Simulation summary

ordered CaIn0.5Ga0.5 (space group P4/mmm, tetragonal) by r2SCAN -> interband ε_2 at 0.5 eV 6.5, interband ε_2 at 0.75 eV 7.4, interband ε_2 at 1 eV 12, interband ε_2 at 1.25 eV 18, interband ε_2 at 1.5 eV 20, interband ε_2 at 2 eV 9.4
VW (space group Cmmm) by r2SCAN -> interband ε_2 at 3 eV 18, interband ε_2 at 5 eV 21
Ni7In2GaAs2 (space group C2/m, monoclinic) by r2SCAN -> interband ε_2 at 0.5 eV 94, interband ε_2 at 0.75 eV 75, interband ε_2 at 1 eV 56, interband ε_2 at 1.25 eV 46, interband ε_2 at 1.5 eV 31, interband ε_2 at 2 eV 19
Zr2Ni6Si (space group C2/m, monoclinic) by r2SCAN -> interband ε_2 at 0.5 eV 97, interband ε_2 at 0.75 eV 58, interband ε_2 at 1 eV 47, interband ε_2 at 1.25 eV 37, interband ε_2 at 1.5 eV 29, interband ε_2 at 2 eV 20